First-principles data

BeZnCd4Te6 (Cm); HSE12s+SOC; calculated smallest direct gap 1.738 eV; hole mass (harmonic mean over directions) 0.254 m_e
SrSnSeO6 (P312), in the SrSnTeO6 lattice; DFT (r2SCAN) (remark: without LO-TO splitting); top optical phonon 651 cm⁻¹